DFT results

[r²SCAN] PrAlSi2 (P-3m1): shear modulus = 41 GPa, Young's modulus = 106 GPa
[r2SCAN+rVV10] CaSnP2Se6 (P21): magnetic moment = 0.0 μB per atom
[r2SCAN+rVV10] NbO2I (Pnma): volume = 19 Å³ per atom
[r²SCAN] WTeO6 (R-3): density = 6.95 g/cm³, energy above competing phases = 22 meV/atom, cohesive energy = 5.01 eV/atom